ScY2Zn3 [P4/mmm] by PBEsol → bulk modulus K 72 GPa
CaIn2O6Ti [R3] by AM05 → theoretical E_gap 2.79 eV